HSE06 on r2SCAN geometries predicts that an O atom (bonded to 2 In and 2 Zn; 3.97 Å from the defect) at an O vacancy (charge 0; the missing O was bonded to 1 Ga and 2 Zn; nearest metals Ga at 1.6 Å, Zn at 1.6 Å, Zn at 2.8 Å, Zn at 3.0 Å and Zn at 3.3 Å) in amorphous In-Ga-Zn oxide (In:Ga:Zn = 2:1:1) (remark: such values missed their lab check; a learned potential made the glass) has a quadrupole coupling C_Q of ¹⁷O of 1.73 MHz.

optB88-vdW//rev-vdW-DF2 gives the reaction Ta(N(CH3)2)2* → Ta(CH3NCH2)(N(CH3)2)* + H* on Si-terminated TaSi2(10-12) (remark: the same calculation in rev-vdW-DF2 missed its lab check; the barrier may be too low, as DFT didn't follow the whole path) an activation barrier from the adsorbed reactant of 1.28 eV.

DD-r2SCAN predicts that Y on a lattice site (YSi) in Si (elemental silicon) (lowest-energy structure taken separately for each charge) has a relaxation volume (charge -1, Fermi level at the valence band top) of 9.7 Å³, a relaxation volume (charge -1, Fermi level at the conduction band bottom) of 12.5 Å³, a slope of the formation energy with tensile biaxial strain in the (001) plane (charge -1, Fermi level at the valence band top) of -76 meV/%, a slope of the formation energy with tensile strain under uniaxial stress along [110] (charge -1, Fermi level at the valence band top, minimum over orientations) of -43 meV/% and a slope of the formation energy with tensile strain under uniaxial stress along [110] (charge -1, Fermi level at the valence band top, maximum over orientations) of -28 meV/%.

r2SCAN-D4//PBE0-D3(BJ) predicts that the gas-phase reaction PMe2(SH) → PMe2 + SH (remark: not checked against measurements) has a bond dissociation enthalpy at 298 K of 281.6 kJ/mol.

PBEsol predicts that a defect pair of a W substitutional on Ni and a Ni monovacancy (WNi–VNi) in MnP-type nickel monosilicide (at the global minimum of its migration energy profile) (remark: a rival form or path lies close; not checked against measurements) has a lowest principal value of the elastic dipole (positive if it expands the crystal) of 1.0 eV, a middle principal value of the elastic dipole (positive if it expands the crystal) of 4.2 eV and a highest principal value of the elastic dipole (positive if it expands the crystal) of 7.4 eV.

PBE0-D3(BJ) gives the gas-phase reaction MoFCl4 → MoFCl3 + Cl a Mo-Cl distance to the leaving ligand in the reactant of 2.291 Å, a total Wiberg-Mayer bond order to the leaving ligand of 0.88, a relaxed force constant of the bond that breaks of 220 N/m, a Bader charge on the leaving ligand in the reactant of -0.47 e and an electronic dissociation energy to unrelaxed fragments of 271 kJ/mol.

B2GP-PLYP-D3(BJ)//ωB97X-D3(BJ) predicts that the gas-phase electron-impact dissociative ionization Ge(SiH3)2 + e⁻ → SiH3⁺ + Ge(SiH3) + 2e⁻ (remark: not checked against measurements) has a thermochemical threshold energy at 0 K of 10.51 eV.

HSE06 on r2SCAN+rVV10 geometries predicts that WSe2 (4 ML, layer sequence AbA BcB CbC BcB) (site letters run upward through the stack, cations lowercase and anions uppercase) (remark: not checked against measurements) has a valence band maximum relative to the vacuum above (at Γ) of -5.264 eV, a share of the valence band maximum on layer 1 from the bottom of 8 %, a share of the valence band maximum on layer 2 from the bottom of 39 %, a share of the valence band maximum on layer 3 from the bottom of 42 %, a share of the valence band maximum on layer 4 from the bottom of 11 % and a conduction band minimum relative to the vacuum above (at 0.53 of the way from Γ to K) of -3.607 eV.

LAK on r2SCAN geometries predicts that a Zn atom (bonded to 4 O; to 5 O without the defect; 3.82 Å from the defect) at interstitial H (charge +1; as a hydroxyl; nearest metals Ga at 2.4 Å, Ga at 2.4 Å, Zn at 2.4 Å, Ga at 2.7 Å and Zn at 2.8 Å) in amorphous phase of In-Ga-Zn-O with 1:2:1 cation stoichiometry (remark: such values missed their lab check; a learned potential made the glass) has a quadrupole coupling C_Q of ⁶⁷Zn of 23.9 MHz.

r2SCAN with HSE06 band edges gives interstitial K in monoclinic HfO2 (space group P21/c) (in the growth that favours it most, with chemical potentials relative to the elements of 0 eV for K) (remark: a lower state may be missing; not checked against measurements) a formation energy with Fermi level at valence band top (charge +1) of 1.56 eV and a formation energy with Fermi level in mid gap of 4.40 eV.

ωB97X-D3(BJ) gives gaseous SnH3(NiPr2) (name: (diisopropylamido)trihydridotin) a zero-point energy of 5.902 eV.

ωB97M-V//ωB97X-D3(BJ) predicts that anion dissociation (OsO2F2⁻ → OsO2F⁻ + F, gas phase) (remark: not checked against measurements) has a dissociation energy at 0 K of 3.75 eV.

HSE06 on r2SCAN geometries gives the intrinsic SF on (111) in InP (indium(III) phosphide) (space group No. 216) (repeat distance 48 Å) a calculated band gap without the fault of 1.350 eV.

r2SCAN gives hydrogen interstitial (H_i) in amorphous In-Zn oxide with In:Zn = 1:3 (mean of the values at the individual sites) (remark: a learned potential made the glass; not checked against measurements; some of its traps are shallow in r2SCAN, and may ionise in a larger cell) an energy as a hydroxyl beside two trapped electrons less that as a hydride (charge -1) of -0.13 eV.

HSE06 predicts that a Sn substitutional on S (SnS) in 2H-molybdenum(IV) sulfide (space group No. 194) has an emission width at 300 K (electron capture at charge 0) of 0.22 eV.

transition-state theory on rev-vdW-DF2//r2SCAN+rVV10 (no better than guessing on published processes) predicts that the initial uptake of (1-ethyl-1,4-cyclohexadiene)(ethylbenzene)ruthenium after the inhibitor bis(dimethylamino)dimethylsilane (100 Pa; a full layer wherever it stays) on Ru(0001) (clean) vs. a-SiO2 (4.1 OH nm⁻²) (under 10 Pa of precursor) (remark: this method missed its lab check on sticking probabilities; first steps on ideal surfaces, not a film's selectivity; one patch of a glass that a learned potential made; the reference surface relaxed to a lower form; the slab has a lower form; this approach missed its lab check on selectivity; uptake on Ru(0001) is rough; uptake on SiO2 is rough) has a log10 of the uptake rate on Ru(0001) over that on SiO2 (150 °C) of 3.1 and a log10 of the uptake rate on Ru(0001) over that on SiO2 (250 °C) of 2.9.